PET-OMAD-S (machine-learned potential) predicts that GaAlAs2 (P3m1) has a bulk modulus K of 68 GPa.
PET-MAD-S 1.6 (machine-learned potential) gives MgBeSi2As4 (I-4) a bulk modulus K of 68 GPa.
DFT (PBEsol) gives BeBa₃N₂O (P4/mmm) a bulk modulus K of 70 GPa.
PET-OMAD-S (machine-learned potential) gives V₃Ta₃CN₂ (P3m1) a bulk modulus K of 241 GPa.
PET-MAD-S 1.6 (machine-learned potential) predicts that GaLiF₄ (Cmmm) has a bulk modulus K of 68 GPa.
Hartree-Fock+SOC gives Cd₃BeTeSe₃ (R3m) a bulk modulus K of 49 GPa.
PET-OMat-S (machine-learned potential) gives GaZrSc₂C (P4/mmm) a bulk modulus K of 111 GPa.
AM05 gives ZnCdMg₂O₄ (I4̄2m) a bulk modulus K of 120 GPa.
HSE12 predicts that HfBa₂O₄ (Pbam) has a bulk modulus K of 108 GPa.
SevenNet-l3i5 (machine-learned potential) predicts that CdAgKS₂ (P2/c) has a bulk modulus K of 16 GPa.
MACE-MPA-0 (machine-learned potential) gives Ni₈CrV (P4/m) a bulk modulus K of 204 GPa.
DFT (LDA) gives phosphorus(III) chloride (P6₃) a bulk modulus K of 12 GPa.
DFT (PBEsol) predicts that Li2Ba2ZrSe4S (Cm) has a bulk modulus K of 40 GPa.
MACE-MPA-0 (machine-learned potential) gives PbSnZnBeAs₄ (I4̄) a bulk modulus K of 59 GPa.
DFT (PBEsol) predicts that TiNbC₂ (Pmmn) has a bulk modulus K of 295 GPa.
DFT (PBEsol) predicts that Pd₃LaSi (P4mm) has a bulk modulus K of 131 GPa.